Simulation summary

formula & symmetry & method & enthalpy of mixing ΔH$_{mix}$ from the Amm2 end members Eu$_2$PdPtGe$_6$ and Ca$_2$PdPtGe$_6$ [meV/atom] & Hill-averaged Poisson ratio & aggregate compressional wave velocity V$_P$ [km s⁻¹] & polycrystalline transverse sound velocity [km s⁻¹] & Θ$_D$ (elastic) [K] \\
\hline
PtPdEuCaGe$_6$ & Amm2, orthorhombic & PBEsol & -0.766 & 0.356 & 4.052 & 1.915 & 238.0 \\